Relaxed structures from a DFT study of an ordered monolayer of C6H6O (R-OH → RO* + H*, R = phenyl, H* on a surface anion) on bare hexagonal La2O3(0001)

They can include metastable forms, forms that only their symmetry keeps from distorting, and reference structures, such as a clean host or a free molecule. Many lattices were held, and may come from another functional. Learned potentials proposed many of the starting structures, and made any amorphous part.

A slab (12 C, 12 H, 12 La and 20 O atoms), relaxed in rev-vdW-DF2 with the first 15 atoms held:
56
Lattice="-5.893 -3.4023 0 0 -6.8046 0 0 0 36" pbc="T T F"
O -1.966 -5.671 1
O -3.93 -2.269 1
O -0.001 -2.269 1
La -3.93 -4.537 1.603
La -0.001 -4.537 1.603
La -1.965 -1.135 1.603
O -3.931 -6.804 3.106
O -0.002 -6.804 3.106
O -1.966 -3.402 3.106
La -1.969 -5.674 4.585
La -3.933 -2.271 4.585
La -0.005 -2.271 4.585
O -3.933 -4.539 5.241
O -0.004 -4.539 5.241
O -1.968 -1.137 5.241
O -3.994 -9.079 7.039
O -1.95 -5.616 7.043
O -5.863 -5.721 7.07
La -0.007 -4.556 7.724
La -3.934 -4.528 7.714
La -1.957 -1.163 7.696
O -3.519 -6.687 9.047
O -2.308 -3.177 9.359
O -0.272 -0.244 9.354
H -4.263 -6.962 9.665
O -5.638 -7.694 10.23
La -1.894 -5.494 10.769
La -4.078 -2.59 10.956
La -0.342 -2.095 10.958
O -4.072 -4.859 11.126
O -2.572 -7.693 11.765
O -0.206 -6.516 12.376
O -1.817 -3.55 12.401
H -2.363 -7.683 12.723
H -5.119 -7.396 12.766
C -1.138 -3.346 13.559
C -5.655 -7.042 13.653
C -0.279 -6.614 13.728
H -2.3 -5.824 13.887
H -4.202 -4.062 13.912
C -1.429 -6.206 14.434
C -5.067 -3.677 14.461
H -2.835 -2.556 14.643
C -1.786 -2.851 14.709
H -3.948 -7.298 14.945
C -5.001 -7.009 14.885
C -1.433 -6.19 15.828
C -5.075 -3.635 15.854
C -1.129 -2.832 15.934
C -5.69 -6.645 16.037
H -2.324 -5.835 16.354
H -4.19 -3.971 16.402
C -0.304 -6.583 16.548
H -1.666 -2.489 16.822
H -5.187 -6.654 17.007
H -0.303 -6.545 17.64

A slab (12 C, 12 H, 12 La and 20 O atoms), relaxed in rev-vdW-DF2 with the first 15 atoms held:
56
Lattice="-5.893 -3.4023 0 0 -6.8046 0 0 0 36" pbc="T T F"
O -1.966 -5.671 1
O -3.93 -2.269 1
O -0.001 -2.269 1
La -3.93 -4.537 1.603
La -0.001 -4.537 1.603
La -1.965 -1.135 1.603
O -3.931 -6.804 3.106
O -0.002 -6.804 3.106
O -1.966 -3.402 3.106
La -1.969 -5.674 4.585
La -3.933 -2.271 4.585
La -0.005 -2.271 4.585
O -3.933 -4.539 5.241
O -0.004 -4.539 5.241
O -1.968 -1.137 5.241
O -1.953 -5.721 7.038
O -0.054 -2.271 7.042
O -3.897 -9.033 7.07
La -0.016 -4.554 7.71
La -3.923 -4.52 7.706
La -1.948 -1.129 7.722
O -4.289 -6.537 9.058
O -1.919 -3.812 9.376
O -5.549 -3.45 9.365
H -3.627 -6.993 9.661
O -2.3 -7.815 10.211
La -0.206 -2.314 10.795
La -3.869 -2.611 10.947
La -1.58 -5.637 11.016
O -5.497 -7.922 11.304
O -3.885 -5.061 11.646
O -1.923 -3.198 12.405
O -0.348 -0.503 12.486
H -4.017 -4.927 12.608
H -2.994 -6.915 12.812
H -5.709 -7.562 13.683
C -1.004 -7.211 13.671
C -2.377 -6.9 13.719
C -1.831 -3.398 13.747
H -3.837 -2.682 14.143
C -0.654 -3.897 14.335
C -2.921 -3.095 14.581
C -3.017 -6.665 14.94
H -4.075 -6.395 14.949
H -5.181 -4.326 14.872
C -0.334 -0.612 14.891
C -0.57 -4.047 15.718
C -2.825 -3.247 15.963
C -0.994 -7.242 16.101
C -2.328 -6.823 16.137
H -5.54 -7.84 16.157
C -1.646 -3.715 16.542
H -3.68 -2.98 16.591
H -0.454 -0.621 17.035
H -2.831 -6.649 17.091
H -1.57 -3.831 17.626

A slab (12 C, 12 H, 12 La and 20 O atoms), relaxed in rev-vdW-DF2 with the first 15 atoms held:
56
Lattice="-5.893 -3.4023 0 0 -6.8046 0 0 0 36" pbc="T T F"
O -1.966 -5.671 1
O -3.93 -2.269 1
O -0.001 -2.269 1
La -3.93 -4.537 1.603
La -0.001 -4.537 1.603
La -1.965 -1.135 1.603
O -3.931 -6.804 3.106
O -0.002 -6.804 3.106
O -1.966 -3.402 3.106
La -1.969 -5.674 4.585
La -3.933 -2.271 4.585
La -0.005 -2.271 4.585
O -3.933 -4.539 5.241
O -0.004 -4.539 5.241
O -1.968 -1.137 5.241
O -1.909 -5.68 7.043
O -0.04 -2.323 7.043
O -3.958 -9.028 7.061
La -3.949 -4.516 7.698
La -0.01 -4.537 7.726
La -1.964 -1.14 7.707
O -3.639 -6.528 9.022
O -0.004 -0.396 9.348
O -2.318 -3.518 9.369
H -4.207 -7.032 9.676
O -5.553 -7.87 10.254
La -1.763 -5.705 10.76
La -0.369 -2.243 10.917
La -3.958 -2.668 10.997
O -2.358 -7.911 11.119
O -3.982 -5.165 11.65
O -0.109 -6.697 12.416
O -1.8 -3.658 12.41
H -3.977 -5.15 12.628
H -5.137 -7.574 12.805
C -1.119 -3.405 13.558
C -5.646 -7.137 13.67
C -0.241 -6.714 13.765
H -2.329 -6.145 13.768
H -4.098 -3.944 14.138
C -1.45 -6.351 14.389
C -5.041 -3.625 14.591
H -2.776 -2.476 14.586
C -1.748 -2.827 14.677
C -4.983 -7.038 14.896
H -3.942 -7.359 14.97
C -1.525 -6.208 15.771
C -1.091 -2.758 15.9
C -5.659 -6.587 16.024
C -5.121 -3.486 15.975
H -2.464 -5.88 16.226
C -0.41 -6.46 16.576
H -4.24 -3.71 16.585
H -1.617 -2.349 16.766
H -5.153 -6.547 16.991
H -0.469 -6.329 17.659

A slab (12 C, 12 H, 12 La and 20 O atoms), relaxed in rev-vdW-DF2 with the first 15 atoms held:
56
Lattice="-5.893 -3.4023 0 0 -6.8046 0 0 0 36" pbc="T T F"
O -1.966 -5.671 1
O -3.93 -2.269 1
O -0.001 -2.269 1
La -3.93 -4.537 1.603
La -0.001 -4.537 1.603
La -1.965 -1.135 1.603
O -3.931 -6.804 3.106
O -0.002 -6.804 3.106
O -1.966 -3.402 3.106
La -1.969 -5.674 4.585
La -3.933 -2.271 4.585
La -0.005 -2.271 4.585
O -3.933 -4.539 5.241
O -0.004 -4.539 5.241
O -1.968 -1.137 5.241
O -2.039 -5.724 7.046
O -3.875 -2.298 7.071
O -0.007 -2.188 7.054
La -5.873 -7.945 7.681
La -3.923 -4.535 7.74
La -1.96 -1.141 7.725
O -1.768 -3.706 8.991
O -4.337 -6.782 9.355
O -0.09 -6.418 9.355
H -2.085 -3.058 9.68
O -2.126 -1.47 10.309
La -2.103 -5.839 10.733
O -3.79 -4.218 10.681
La -5.759 -5.406 10.825
La -4.313 -8.816 10.958
O -0.592 -4.147 11.727
O -0.31 -6.879 12.371
O -3.778 -6.749 12.382
H -0.604 -4.348 12.684
H -3.239 -4.226 12.962
C -3.409 -6.282 13.605
H -0.796 -2.389 13.586
C -0.22 -0.299 13.708
C -3.125 -4.915 13.805
H -5.589 -8.465 14.22
C -0.448 -1.583 14.244
C -5.753 -9.479 14.596
H -3.468 -8.215 14.557
C -3.297 -7.147 14.707
C -2.788 -4.437 15.072
H -2.599 -3.37 15.209
C -0.26 -1.837 15.601
C -5.591 -9.732 15.956
C -2.988 -6.657 15.972
H -0.412 -2.85 15.984
C -2.733 -5.298 16.165
C -5.777 -4.212 16.468
H -5.307 -8.91 16.62
H -2.92 -7.353 16.813
H -2.489 -4.915 17.159
H -5.626 -4.413 17.53

A slab (12 C, 12 H, 12 La and 20 O atoms), relaxed in rev-vdW-DF2 with the first 15 atoms held:
56
Lattice="-5.893 -3.4023 0 0 -6.8046 0 0 0 36" pbc="T T F"
O -1.966 -5.671 1
O -3.93 -2.269 1
O -0.001 -2.269 1
La -3.93 -4.537 1.603
La -0.001 -4.537 1.603
La -1.965 -1.135 1.603
O -3.931 -6.804 3.106
O -0.002 -6.804 3.106
O -1.966 -3.402 3.106
La -1.969 -5.674 4.585
La -3.933 -2.271 4.585
La -0.005 -2.271 4.585
O -3.933 -4.539 5.241
O -0.004 -4.539 5.241
O -1.968 -1.137 5.241
O -5.888 -5.587 7.044
O -2.039 -5.709 7.051
O -3.881 -2.308 7.07
La -5.882 -7.961 7.682
La -3.926 -4.545 7.723
La -1.967 -1.147 7.74
O -1.6 -3.407 8.992
O -4.314 -6.937 9.356
O -0.233 -6.474 9.358
H -2.327 -3.497 9.672
O -3.715 -4.245 10.291
La -5.82 -5.48 10.736
O -2.175 -1.421 10.712
La -2.131 -5.935 10.844
La -4.348 -8.885 10.95
O -0.632 -4.235 11.728
O -4.043 -6.492 12.371
O -5.852 -3.573 12.387
H -0.44 -4.127 12.681
H -1.869 -1.895 13.007
H -2.251 -4.921 13.557
C -0.162 -0.718 13.617
C -3.77 -6.467 13.702
C -1.2 -1.645 13.838
H -5.268 -7.939 14.242
C -2.759 -5.632 14.22
H -4.395 -3.098 14.537
C -4.459 -7.297 14.601
C -5.233 -3.778 14.703
C -1.425 -2.172 15.111
H -2.254 -2.866 15.264
C -2.416 -5.673 15.569
H -1.606 -5.038 15.938
C -4.132 -7.315 15.955
C -5.479 -4.29 15.975
C -0.631 -1.787 16.189
C -3.101 -6.514 16.447
H -4.691 -7.971 16.629
H -4.827 -3.999 16.803
H -0.822 -2.189 17.187
H -2.829 -6.548 17.504

A slab (12 C, 12 H, 16 La and 26 O atoms), relaxed in rev-vdW-DF2 with the first 20 atoms held:
66
Lattice="-7.8573 0 0 0 -6.8046 0 0 0 36" pbc="T T F"
O -5.894 -5.671 1
O -1.966 -5.671 1
O -3.93 -2.268 1
O -0.001 -2.268 1
La -3.93 -4.537 1.603
La -0.001 -4.537 1.603
La -5.894 -1.135 1.603
La -1.965 -1.135 1.603
O -5.895 -3.402 3.106
O -1.966 -3.402 3.106
O -3.931 0 3.106
O -0.002 0 3.106
La -5.898 -5.674 4.585
La -1.969 -5.674 4.585
La -3.933 -2.271 4.585
La -0.005 -2.271 4.585
O -3.933 -4.539 5.241
O -0.004 -4.539 5.241
O -5.897 -1.137 5.241
O -1.969 -1.137 5.241
O -5.967 -5.631 7.004
O -3.865 -2.229 7.003
O -1.939 -5.726 7.142
O -0.036 -2.324 7.141
La -0.01 -4.564 7.747
La -3.98 -4.521 7.703
La -1.964 -1.161 7.746
La -5.852 -1.118 7.702
O -4.352 -6.601 9.313
O -2.419 -3.635 9.317
O -5.485 -3.198 9.31
O -7.414 -0.232 9.315
O -7.811 -4.35 10.317
O -2.024 -0.945 10.313
La -5.988 -5.715 10.712
La -3.848 -2.311 10.709
La -1.932 -5.463 10.803
La -0.048 -2.061 10.8
O -4.078 -4.653 11.884
O -5.761 -1.258 11.883
O -0.293 -6.591 12.336
O -1.685 -3.184 12.337
H -4.026 -4.511 12.852
H -5.813 -1.116 12.851
H -7.184 -4.233 13.008
H -2.649 -0.822 12.997
C -7.564 -6.304 13.508
C -2.276 -2.892 13.505
C -2.819 -1.606 13.744
C -7.02 -5.02 13.753
H -1.962 -4.852 14.377
H -0.025 -1.463 14.372
C -2.407 -3.863 14.527
C -7.437 -0.474 14.527
C -3.466 -1.307 14.944
C -6.377 -4.725 14.957
H -5.969 -3.723 15.119
H -3.874 -0.304 15.102
C -3.042 -3.548 15.728
C -6.807 -0.163 15.731
C -3.583 -2.276 15.944
C -6.266 -5.697 15.954
H -3.115 -4.312 16.507
H -6.739 -0.93 16.509
H -5.772 -5.464 16.9
H -4.08 -2.039 16.887

A slab (12 C, 12 H, 16 La and 26 O atoms), relaxed in rev-vdW-DF2 with the first 20 atoms held:
66
Lattice="-7.8573 0 0 0 -6.8046 0 0 0 36" pbc="T T F"
O -5.894 -5.671 1
O -1.966 -5.671 1
O -3.93 -2.268 1
O -0.001 -2.268 1
La -3.93 -4.537 1.603
La -0.001 -4.537 1.603
La -5.894 -1.135 1.603
La -1.965 -1.135 1.603
O -5.895 -3.402 3.106
O -1.966 -3.402 3.106
O -3.931 0 3.106
O -0.002 0 3.106
La -5.898 -5.674 4.585
La -1.969 -5.674 4.585
La -3.933 -2.271 4.585
La -0.005 -2.271 4.585
O -3.933 -4.539 5.241
O -0.004 -4.539 5.241
O -5.897 -1.137 5.241
O -1.969 -1.137 5.241
O -5.923 -5.648 7.03
O -3.807 -2.34 7.085
O -0.132 -2.299 7.115
O -1.939 -5.634 7.176
La -3.996 -4.586 7.729
La -7.789 -4.51 7.73
La -5.871 -1.196 7.734
La -2.016 -1.061 7.756
O -5.874 -3.211 9.216
O -4.264 -0.183 9.201
O -7.212 -0.32 9.489
O -3.495 -4.387 10.075
O -0.359 -4.44 10.128
O -1.91 -1.306 10.219
La -5.853 -5.561 10.595
La -7.754 -2.253 10.839
La -3.957 -2.233 10.785
La -1.978 -5.752 11.048
O -4.187 -6.784 12.081
O -5.833 -3.376 12.1
O -7.504 -6.765 12.252
O -2.032 -3.407 12.322
H -4.392 -0.068 13.035
H -5.772 -3.562 13.058
C -7.241 -6.465 13.55
H -0.398 -4.555 13.472
C -2.44 -3.052 13.559
H -1.378 -1.169 13.552
H -3.604 -4.849 13.906
H -6.155 -1.488 13.967
C -7.705 -5.255 14.107
C -2.036 -1.825 14.129
C -3.277 -3.892 14.329
C -6.515 -0.54 14.38
C -2.425 -1.465 15.42
C -7.48 -4.949 15.451
C -3.666 -3.525 15.618
C -6.288 -0.223 15.72
H -2.074 -0.516 15.837
H -0.015 -4.011 15.856
H -4.307 -4.2 16.192
C -3.237 -2.315 16.176
C -6.77 -5.834 16.267
H -5.728 -0.926 16.341
H -3.528 -2.042 17.192
H -6.6 -5.601 17.32

A slab (12 C, 12 H, 16 La and 26 O atoms), relaxed in rev-vdW-DF2 with the first 20 atoms held:
66
Lattice="-7.8573 0 0 0 -6.8046 0 0 0 36" pbc="T T F"
O -5.894 -5.671 1
O -1.966 -5.671 1
O -3.93 -2.268 1
O -0.001 -2.268 1
La -3.93 -4.537 1.603
La -0.001 -4.537 1.603
La -5.894 -1.135 1.603
La -1.965 -1.135 1.603
O -5.895 -3.402 3.106
O -1.966 -3.402 3.106
O -3.931 0 3.106
O -0.002 0 3.106
La -5.898 -5.674 4.585
La -1.969 -5.674 4.585
La -3.933 -2.271 4.585
La -0.005 -2.271 4.585
O -3.933 -4.539 5.241
O -0.004 -4.539 5.241
O -5.897 -1.137 5.241
O -1.969 -1.137 5.241
O -5.929 -5.663 7.03
O -3.804 -2.349 7.099
O -0.121 -2.27 7.11
O -1.923 -5.637 7.167
La -7.778 -4.485 7.703
La -5.861 -1.198 7.714
La -3.99 -4.613 7.771
La -2.031 -1.056 7.758
O -4.181 -0.118 9.107
O -5.832 -3.284 9.158
O -7.052 -0.464 9.619
O -0.291 -4.562 10.077
O -3.434 -4.324 10.17
O -1.928 -1.366 10.262
La -5.864 -5.556 10.631
La -4.067 -2.175 10.684
La -7.78 -2.334 10.882
La -1.937 -5.782 11.082
O -4.238 -6.79 12.037
O -5.811 -3.366 12.082
O -7.624 -0.063 12.303
O -1.388 -3.739 12.534
H -4.435 -6.762 12.994
H -5.623 -3.377 13.044
H -2.526 -1.468 13.233
C -2.326 -3.605 13.473
C -2.925 -2.351 13.742
C -7.501 -0.08 13.656
H -7.184 -4.759 13.826
H -7.848 -2.219 13.857
H -2.247 -5.677 14.134
C -2.772 -4.719 14.231
C -7.255 -5.699 14.379
C -7.642 -1.282 14.384
C -3.955 -2.227 14.676
H -4.407 -1.249 14.875
C -3.81 -4.587 15.152
C -4.421 -3.346 15.371
H -4.142 -5.46 15.721
C -7.174 -5.719 15.772
C -7.564 -1.289 15.776
H -5.226 -3.241 16.099
H -7.005 -4.783 16.311
H -7.71 -2.231 16.313
C -7.326 -0.107 16.484
H -7.275 -0.114 17.574

A slab (12 C, 12 H, 20 La and 32 O atoms), relaxed in rev-vdW-DF2 with the first 25 atoms held:
76
Lattice="-9.8216 3.4023 0 0 -6.8046 0 0 0 36" pbc="T T F"
O -1.966 -5.671 1
O -7.859 -2.269 1
O -3.93 -2.269 1
O -0.001 -2.269 1
O -5.894 1.134 1
La -3.93 -4.537 1.603
La -0.001 -4.537 1.603
La -5.894 -1.135 1.603
La -1.965 -1.135 1.603
La -7.858 2.267 1.603
O -5.895 -3.402 3.106
O -1.966 -3.402 3.106
O -7.859 0 3.106
O -3.931 0 3.106
O -0.002 0 3.106
La -1.969 -5.674 4.585
La -7.862 -2.271 4.585
La -3.933 -2.271 4.585
La -0.005 -2.271 4.585
La -5.898 1.131 4.585
O -3.933 -4.539 5.241
O -0.004 -4.539 5.241
O -5.897 -1.137 5.241
O -1.968 -1.137 5.241
O -7.861 2.265 5.241
O -7.857 -2.226 6.949
O -5.901 1.134 7.03
O -0.028 -2.251 7.054
O -2.001 -5.703 7.164
O -3.87 -2.329 7.162
La -5.882 -1.166 7.669
La -9.796 -1.143 7.677
La -7.857 2.328 7.687
La -4.011 -4.595 7.804
La -1.941 -1.135 7.783
O -6.236 -3.306 9.157
O -4.342 -0.105 9.224
O -9.394 -3.333 9.268
O -1.351 -3.627 9.411
O -7.896 0.101 9.464
O -1.879 -0.918 10.346
O -3.977 -4.332 10.386
La -7.764 -2.255 10.657
La -0.029 -2.243 10.725
La -5.816 1.031 10.772
La -2.013 -5.416 10.868
La -3.896 -2.005 10.851
O -5.946 -1.161 11.495
O -9.644 -1.204 11.894
O -7.813 2.301 11.852
O -2.222 -3.135 12.375
O -3.603 0.238 12.392
H -7.755 2.247 12.827
H -9.698 -1.054 12.861
H -4.554 -4.196 13.03
H -1.248 -0.782 13.052
C -1.596 -2.863 13.525
C -4.335 0.506 13.486
C -4.865 -5.004 13.703
C -1.033 -1.585 13.766
H -4.207 -1.497 14.295
H -1.902 -4.832 14.38
C -4.634 -0.499 14.434
C -1.426 -3.856 14.523
C -5.689 -4.738 14.802
C -0.313 -1.323 14.934
H -6.072 -3.723 14.951
H -9.722 3.08 15.097
C -5.448 -0.221 15.526
C -0.71 -3.578 15.687
C -5.994 1.058 15.714
C -0.138 -2.318 15.898
H -5.664 -1.013 16.248
H -0.606 -4.356 16.447
H -6.635 1.262 16.573
H -9.401 1.292 16.812

A slab (12 C, 12 H, 20 La and 32 O atoms), relaxed in rev-vdW-DF2 with the first 25 atoms held:
76
Lattice="-9.8216 3.4023 0 0 -6.8046 0 0 0 36" pbc="T T F"
O -1.966 -5.671 1
O -7.859 -2.269 1
O -3.93 -2.269 1
O -0.001 -2.269 1
O -5.894 1.134 1
La -3.93 -4.537 1.603
La -0.001 -4.537 1.603
La -5.894 -1.135 1.603
La -1.965 -1.135 1.603
La -7.858 2.267 1.603
O -5.895 -3.402 3.106
O -1.966 -3.402 3.106
O -7.859 0 3.106
O -3.931 0 3.106
O -0.002 0 3.106
La -1.969 -5.674 4.585
La -7.862 -2.271 4.585
La -3.933 -2.271 4.585
La -0.005 -2.271 4.585
La -5.898 1.131 4.585
O -3.933 -4.539 5.241
O -0.004 -4.539 5.241
O -5.897 -1.137 5.241
O -1.968 -1.137 5.241
O -7.861 2.265 5.241
O -0.021 -2.316 6.984
O -5.869 1.124 6.991
O -1.917 -5.652 7.072
O -3.986 -2.24 7.057
O -7.866 -2.254 7.345
La -3.923 -4.518 7.736
La -5.886 -1.057 7.716
La -1.952 -1.147 7.72
La -7.87 2.179 7.705
La -0.04 -4.484 7.773
O -7.917 0.374 9.202
O -2.306 -3.231 9.283
O -0.075 -0.478 9.354
O -3.488 0.06 9.386
O -5.611 -3.957 9.463
O -5.916 -1.251 10.121
O -0.117 -4.674 10.346
La -7.88 -2.413 10.531
La -3.961 -2.279 10.705
La -1.996 -5.78 10.819
La -9.631 1.049 10.794
La -6.013 0.993 10.919
O -7.812 2.359 11.543
O -1.808 -1.229 11.847
O -3.811 -4.437 11.919
O -7.876 -0.65 12.277
O -4.633 -0.539 12.48
H -1.971 -1.269 12.812
H -3.842 -4.602 12.886
H -9.271 -2.807 13.031
C -8.848 -0.669 13.195
C -9.6 -1.849 13.461
H -8.616 1.412 13.729
C -4.445 -0.326 13.781
C -9.218 0.511 13.887
H -5.628 1.508 13.881
H -3.368 -2.178 14.133
C -0.868 -5.228 14.334
C -4.969 0.824 14.43
H -1.425 -6.149 14.539
C -3.714 -1.239 14.581
C -0.484 -2.889 14.766
C -1.242 -4.042 14.98
H -0.734 -1.965 15.296
H -2.091 -4.041 15.666
C -4.717 1.071 15.779
C -3.474 -0.984 15.932
H -5.138 -4.838 16.244
H -2.913 -1.712 16.525
C -3.954 0.18 16.54
H -3.76 0.375 17.596

A slab (12 C, 12 H, 20 La and 32 O atoms), relaxed in rev-vdW-DF2 with the first 25 atoms held:
76
Lattice="-9.8216 3.4023 0 0 -6.8046 0 0 0 36" pbc="T T F"
O -1.966 -5.671 1
O -7.859 -2.269 1
O -3.93 -2.269 1
O -0.001 -2.269 1
O -5.894 1.134 1
La -3.93 -4.537 1.603
La -0.001 -4.537 1.603
La -5.894 -1.135 1.603
La -1.965 -1.135 1.603
La -7.858 2.267 1.603
O -5.895 -3.402 3.106
O -1.966 -3.402 3.106
O -7.859 0 3.106
O -3.931 0 3.106
O -0.002 0 3.106
La -1.969 -5.674 4.585
La -7.862 -2.271 4.585
La -3.933 -2.271 4.585
La -0.005 -2.271 4.585
La -5.898 1.131 4.585
O -3.933 -4.539 5.241
O -0.004 -4.539 5.241
O -5.897 -1.137 5.241
O -1.968 -1.137 5.241
O -7.861 2.265 5.241
O -0.018 -2.32 6.983
O -5.858 1.115 6.989
O -1.92 -5.647 7.057
O -3.987 -2.235 7.062
O -7.878 -2.26 7.347
La -3.915 -4.516 7.732
La -5.897 -1.067 7.708
La -1.94 -1.139 7.721
La -7.861 2.169 7.7
La -0.057 -4.482 7.781
O -2.286 -3.197 9.244
O -7.927 0.331 9.185
O -5.64 -3.959 9.436
O -0.035 -0.485 9.354
O -3.444 0.068 9.411
O -5.897 -1.251 10.126
O -0.145 -4.695 10.428
La -7.887 -2.417 10.484
La -3.932 -2.27 10.672
La -9.599 1.028 10.791
La -2.005 -5.844 10.919
La -5.988 1.001 10.921
O -7.788 2.372 11.541
O -3.787 -4.404 11.869
O -1.762 -1.314 11.878
O -7.77 -0.603 12.242
O -4.407 -0.321 12.421
H -3.893 -4.468 12.838
H -5.965 -2.44 12.841
H -1.969 -1.409 12.83
H -8.76 -2.906 13.144
C -8.704 -0.723 13.191
C -9.233 -1.996 13.538
C -4.47 -1.03 13.552
H -8.803 1.391 13.632
C -5.28 -2.189 13.658
C -9.261 0.414 13.828
C -0.49 -5.507 14.414
H -3.107 0.244 14.637
H -0.861 -6.503 14.676
C -0.526 -3.117 14.698
C -3.695 -0.677 14.684
C -5.278 -2.972 14.813
H -5.924 -3.855 14.862
C -1.079 -4.368 14.981
H -0.946 -2.226 15.172
H -1.931 -4.453 15.658
C -3.711 -1.458 15.839
C -4.486 -2.62 15.909
H -3.111 -1.153 16.701
H -4.496 -3.227 16.817

A slab (12 C, 12 H, 20 La and 32 O atoms), relaxed in rev-vdW-DF2 with the first 25 atoms held:
76
Lattice="-9.8216 3.4023 0 0 -6.8046 0 0 0 36" pbc="T T F"
O -1.966 -5.671 1
O -7.859 -2.269 1
O -3.93 -2.269 1
O -0.001 -2.269 1
O -5.894 1.134 1
La -3.93 -4.537 1.603
La -0.001 -4.537 1.603
La -5.894 -1.135 1.603
La -1.965 -1.135 1.603
La -7.858 2.267 1.603
O -5.895 -3.402 3.106
O -1.966 -3.402 3.106
O -7.859 0 3.106
O -3.931 0 3.106
O -0.002 0 3.106
La -1.969 -5.674 4.585
La -7.862 -2.271 4.585
La -3.933 -2.271 4.585
La -0.005 -2.271 4.585
La -5.898 1.131 4.585
O -3.933 -4.539 5.241
O -0.004 -4.539 5.241
O -5.897 -1.137 5.241
O -1.968 -1.137 5.241
O -7.861 2.265 5.241
O -5.884 1.044 6.937
O -1.882 -5.688 7.064
O -3.971 -2.211 7.092
O -0.054 -2.195 7.115
O -7.906 -2.278 7.258
La -3.955 -4.545 7.722
La -0.023 -4.434 7.738
La -2.043 -1.104 7.749
La -7.738 2.167 7.669
La -5.906 -1.113 7.783
O -5.968 -3.916 9.187
O -7.808 0.249 9.158
O -3.796 0.343 9.231
O -2.341 -3.579 9.306
O -9.739 -1.626 10.118
O -1.338 -0.992 10.18
O -5.672 -1.306 10.338
La -7.625 -2.436 10.647
La -2.111 -5.58 10.74
La -3.559 -2.102 10.817
La -5.919 1.022 10.766
La -9.576 0.779 10.866
O -7.912 2.251 11.377
O -4.384 -4.145 11.817
O -3.529 -0.121 12.246
O -1.631 -3.444 12.282
O -7.894 -0.621 12.336
H -4.151 -4.383 12.737
H -3.801 -0.211 13.181
C -6.993 -0.532 13.329
H -6.521 -2.663 13.364
H -1.071 -1.196 13.54
C -1.721 -3.261 13.618
H -7.269 1.59 13.622
C -6.274 -1.672 13.769
C -6.687 0.715 13.928
H -2.391 -5.279 14.044
C -1.391 -2.015 14.194
C -2.152 -4.299 14.471
C -5.266 -1.559 14.724
C -5.679 0.813 14.891
H -4.707 -2.447 15.036
C -4.951 -0.314 15.285
H -5.464 1.786 15.343
C -1.488 -1.819 15.57
C -2.257 -4.087 15.847
H -1.216 -0.847 15.992
H -4.161 -0.236 16.035
C -1.928 -2.849 16.407
H -2.593 -4.904 16.491
H -2.005 -2.692 17.484

A slab (12 C, 12 H, 20 La and 32 O atoms), relaxed in rev-vdW-DF2 with the first 25 atoms held:
76
Lattice="-9.8216 3.4023 0 0 -6.8046 0 0 0 36" pbc="T T F"
O -1.966 -5.671 1
O -7.859 -2.269 1
O -3.93 -2.269 1
O -0.001 -2.269 1
O -5.894 1.134 1
La -3.93 -4.537 1.603
La -0.001 -4.537 1.603
La -5.894 -1.135 1.603
La -1.965 -1.135 1.603
La -7.858 2.267 1.603
O -5.895 -3.402 3.106
O -1.966 -3.402 3.106
O -7.859 0 3.106
O -3.931 0 3.106
O -0.002 0 3.106
La -1.969 -5.674 4.585
La -7.862 -2.271 4.585
La -3.933 -2.271 4.585
La -0.005 -2.271 4.585
La -5.898 1.131 4.585
O -3.933 -4.539 5.241
O -0.004 -4.539 5.241
O -5.897 -1.137 5.241
O -1.968 -1.137 5.241
O -7.861 2.265 5.241
O -0.082 -2.331 6.997
O -5.862 1.095 6.973
O -1.925 -5.633 7.094
O -3.958 -2.225 7.059
O -7.845 -2.245 7.213
La -3.968 -4.52 7.716
La -9.803 -1.104 7.727
La -5.864 -1.079 7.736
La -1.971 -1.12 7.718
La -7.886 2.181 7.703
O -7.778 0.23 9.183
O -6.143 -3.935 9.338
O -3.748 0.388 9.253
O -9.798 2.9 9.296
O -2.301 -3.176 9.396
O -5.664 -1.348 10.311
O -9.789 -1.236 10.28
La -7.782 -2.321 10.533
La -1.993 -5.671 10.69
La -6.028 0.959 10.682
La -0.114 -2.334 10.805
La -3.723 -2.314 11.039
O -1.95 -0.969 11.533
O -4.168 -4.668 11.77
O -7.957 2.371 11.825
O -1.75 -3.795 12.431
O -7.454 -0.649 12.374
H -3.814 -4.709 12.68
H -8.075 2.16 12.772
H -6.346 -2.974 13.074
C -6.432 -0.802 13.211
C -0.912 -3.749 13.477
C -5.856 -2.078 13.475
H -0.961 -1.595 13.631
H -0.723 -5.904 13.655
H -6.269 1.301 13.723
C -5.812 0.312 13.836
C -0.389 -4.935 14.047
C -0.498 -2.508 14.023
C -4.711 -2.21 14.265
H -4.298 -3.206 14.458
C -4.664 0.166 14.619
C -4.089 -1.089 14.827
C -9.298 -1.474 15.097
C -9.398 0.933 15.074
H -4.215 1.049 15.085
H -3.186 -1.2 15.43
H -8.902 -2.402 15.52
H -9.101 1.901 15.492
C -8.875 -0.243 15.613
H -8.151 -0.206 16.429
